[PBE0-D3(BJ)//ωB97X-D3(BJ)] gaseous Ni(vtms)(CO)3, name: tricarbonyl(vinyltrimethylsilane)nickel (remark: not checked against measurements; the double hybrid and the other functionals disagree): vertical IE = 7.62 eV, adiabatic ionisation potential (AIP) = 7.24 eV, EA (adiabatic, to the rearranged anion) = 0.42 eV, vertical electron detachment energy of the rearranged anion = 1.34 eV